First-principles data

organosilica glass (SiCOH) with Si:CH3 = 3:2 (model composition Si₂₇C₁₈O₄₅H₅₄), one Ne atom by PBE0-D3(BJ) on r²SCAN+rVV10 geometries (remark: not checked against measurements; the glass is a bond-switching model; in some cells a lower path may be missing, or the top is approximate, as no saddle converged) → barrier to permeation (highest point of the easiest path through the glass, relative to the free gas, median over 5 cells) 0.07 eV, barrier to diffusion (highest point of the easiest path through the glass, relative to the lowest site, median over 5 cells) 0.16 eV
SiO₂ (amorphous, low density), one triplet O2 molecule, passing through one cell's bottleneck ring (8 Si, 8 O), centered 2.37 Å from the nearest glass atom before insertion, nearest contact O···O = 2.59 Å by r²SCAN on r²SCAN+rVV10 geometries (remark: not checked against measurements; the glass is a bond-switching model; the search can miss sites where the gas takes an electron or reacts) → barrier to permeation (highest point of the easiest path through the glass, relative to the free gas) 0.50 eV, barrier to diffusion (highest point of the easiest path through the glass, relative to the lowest site) 0.60 eV